Computed values

HSE run on intermetallic Ti4MoCo3 [No. 123], Sc_Ti (next to 4 Co, 4 Mo and 6 Ti), 1/16 substitution finished: density of states within about 0.4 eV of the Fermi energy = 0.634 states/eV per atom
r²SCAN run on YMnC2 [P63/mmc] finished: density of states within about 0.4 eV of the Fermi energy = 0.332 states/eV per atom, spin polarisation near the Fermi level = 8.46 %, maximum atom-resolved spin moment = 2.979 Bohr magnetons
r²SCAN run on intermetallic Pd3PtNi4Sn8 [No. 107] finished: density of states within about 0.4 eV of the Fermi energy = 0.366 states/eV per atom
r2SCAN+D3(BJ) run on MgCu2O3 [Pmmn], Na substituting for Cu, 25% Na finished: density of states within about 0.4 eV of the Fermi energy = 0.297 states/eV per atom